Compound; Symmetry; Case; Method; γ_surf [J m⁻²]
ScZr2Po3Te3; P-31m; (0001) surface; r2SCAN+rVV10; 0.18